Computed values

## gallium nitride, complex of cadmium on the gallium site and manganese on the gallium site, charge 0, spin 3/2, about Cs symmetry, nucleus: Ga with 4 N at 1.93 to 2.00 Å, 3.17 Å from the atom with the most spin
PBEsol on HSE06 geometries results
⁶⁹Ga quadrupole coupling constant: 16.1 MHz
spin-up minus spin-down electron count in the atom's Voronoi cell: 0.006 electrons

## β-gallium(III) oxide, complex of zinc on the gallium site and zinc on the gallium site, charge -1, spin 1/2, on the Ga site with 4 O at a mean 1.84 Å and the Ga site with 4 O at a mean 1.84 Å, about Cs symmetry, nucleus: Ga with 6 O at 1.89 to 2.11 Å, 3.54 Å from the atom with the most spin
PBEsol on HSE06 geometries results
⁶⁹Ga quadrupole coupling constant: -17.6 MHz
spin-up minus spin-down electron count in the atom's Voronoi cell: 0.000 electrons